crystal, space group, theory, mean atomic volume [Å³/atom]
IrRh₃In₄, Im-3m, HSE06, 16.4
Y₃Zr₃Sb₂As₄, P-1, vdW-DF3-opt1, 23.2